monoclinic Al₂AsGeK (P2/m, No. 10) by HSE -> computed band gap 0.8 eV
tetragonal BaF₄Pr₂Te₂ (I4/mmm, No. 139) by r²SCAN (remark: 4f moments left out) -> magnetic moment 0.0 μB/atom
tetragonal Al₄Fe₃Si (P4/mmm, No. 123) by GGA-PBEsol -> bulk modulus 174 GPa
tetragonal CdCu₂O₄ (I4₁/amd, No. 141) by r2SCAN+U -> magnetic moment 0.0 μB/atom
triclinic C₁₀Cs₆K₄Pd₃Pt₂ (P1, No. 1) by HSE -> computed band gap 2.2 eV
triclinic Al₄MgTe₇ (P1, No. 1) by HSEsol -> formation energy -0.6 eV/atom
monoclinic AgAsS₂ (Cc, No. 9) by DD-r2SCANH with spin-orbit coupling -> computed band gap 1.0 eV [experiment: AgAsS2 (phase not stated): band gap = 2.08 eV (295 K, indirect, polarization perpendicular to crystal axis, indirect absorption edge)]
orthorhombic FeGeSi (Cmce, No. 64) by r²SCAN -> formation energy 0.0 eV/atom